Calculated properties

compound & system & functional & result \\
\hline
gaseous AlH2(NH3) & name: amminedihydridoaluminium & ωB97X-D3(BJ) & Al-H distance (center to ligand) 1.607 Å; Al-N distance 2.089 Å; H-Al-H angle 117 degrees; H-Al-N angle 97 degrees \\
gaseous AlH2(NHMe)⁺ & doublet, cation of: dihydrido(methylamido)aluminium & ωB97X-D3(BJ) & Al-H distance (center to ligand) 1.554 Å; Al-N distance 1.961 Å; H-Al-H angle 142 degrees; smallest H-Al-N angle 108 degrees; largest H-Al-N angle 110 degrees \\
gaseous [AlH2(SMe)]2 & - & PBE0-D3(BJ) & Al-H distance (centre to ligand) 1.585 Å; Al-S distance (centre to ligand) 2.354 Å; intrinsic atomic orbital charge on the central Al 0.55 e; Bader charge on the central Al 2.26 e; distance between the two central atoms 3.151 Å \\
gaseous AlH(NEtMe2) & name: (ethyldimethylamine)hydridoaluminium & ωB97X-D3(BJ) & Al-H distance (center to ligand) 1.673 Å; Al-N distance 2.193 Å; H-Al-N angle 85 degrees \\
gaseous AlHEt2 & - & PBE0-D3(BJ) & Al-H distance (centre to ligand) 1.596 Å; Al-C distance (centre to ligand) 1.962 Å; intrinsic atomic orbital charge on the central Al 0.98 e; Bader charge on the central Al 2.25 e \\
gas-phase ligand-exchange reaction AlH(CH$_3$)$_2$ + SiH$_2$Cl$_2$ → Al(CH$_3$)$_2$Cl + SiH$_3$Cl & - & ωB97X-D3(BJ) & Al-H distance (reacting bond in the first reactant) 1.59 Å; Al-H Mayer bond order (reacting bond in the first reactant) 0.94; Hirshfeld charge on the Al in the first reactant 0.55 e; Si-Cl distance (reacting bond in the second reactant) 2.04 Å; Si-Cl Mayer bond order (reacting bond in the second reactant) 1.18; Hirshfeld charge on the Si in the second reactant 0.35 e \\
SiHCl$_3$ + AlI$_3$ → SiCl$_3$I + AlHI$_2$ ligand-exchange transition state in the gas phase & singlet path & ωB97X-D3(BJ) & Al-H distance (forming bond) 1.70 Å; Al-H Mayer bond order (forming bond) 0.39 \\
gas-phase ligand exchange Al(CH3CH(CH3)O)(CH3)2 + AlH3 → AlH(CH3)2 + AlH2(CH3CH(CH3)O) & - & ωB97X-D3(BJ) & Al-H distance (new bond in the first product) 1.59 Å; Al-H Mayer bond order (new bond in the first product) 0.94; Hirshfeld charge on the Al in the first product 0.55 e; Al-O distance (new bond in the second product) 1.69 Å; Al-O Mayer bond order (new bond in the second product) 1.18; Hirshfeld charge on the Al in the second product 0.55 e \\
the product complex of the gas-phase ligand exchange AlH(CH3)2 + SiH2Cl2 → Al(CH3)2Cl + SiH3Cl & singlet & ωB97X-D3(BJ) & Al-H distance (bond that the reaction breaks) 3.47 Å; Al-H Mayer bond order (bond that the reaction breaks) 0.00; Si-Cl distance (bond that the reaction breaks) 3.34 Å; Si-Cl Mayer bond order (bond that the reaction breaks) 0.06; Al-Cl distance (bond that the reaction forms) 2.15 Å; Al-Cl Mayer bond order (bond that the reaction forms) 1.02 \\
gaseous AlH(NH2) & name: amidohydridoaluminium & ωB97X-D3(BJ) & Al-H distance (center to ligand) 1.601 Å; Al-N distance 1.776 Å; H-Al-N angle 116 degrees \\
gaseous AlH3(NMe3) & name: trihydrido(trimethylamine)aluminium & ωB97X-D3(BJ) & Al-H distance (center to ligand) 1.606 Å; Al-N distance 2.044 Å; H-Al-H angle 117 degrees; H-Al-N angle 100 degrees \\
precursor complex in the gas-phase ligand metathesis of SiH(CH$_3$)$_3$ with Al(CH$_3$)$_3$ giving Si(CH$_3$)$_4$ and AlH(CH$_3$)$_2$ & singlet & ωB97X-D3(BJ) & Al-H distance (bond that the reaction forms) 1.94 Å; Al-H Mayer bond order (bond that the reaction forms) 0.18 \\
gaseous AlH2(NiPr2)⁺ & doublet, cation of: (diisopropylamido)dihydridoaluminium & ωB97X-D3(BJ) & Al-H distance (center to ligand) 1.563 Å; Al-N distance 1.915 Å; H-Al-H angle 135 degrees; H-Al-N angle 112 degrees \\
reactant complex of the gas-phase ligand exchange MoH2Cp2 + Al(C2H5)3 → MoH(C2H5)Cp2 + AlH(C2H5)2 & singlet & ωB97X-D3(BJ) & Al-H distance (bond that the reaction forms) 1.99 Å; Al-H Mayer bond order (bond that the reaction forms) 0.17 \\
gaseous AlH2(SiH3) & name: dihydrido(silyl)aluminium & ωB97X-D3(BJ) & Al-H distance (center to ligand) 1.586 Å; Al-Si distance 2.443 Å; H-Al-H angle 119 degrees; smallest H-Al-Si angle 120 degrees; largest H-Al-Si angle 122 degrees \\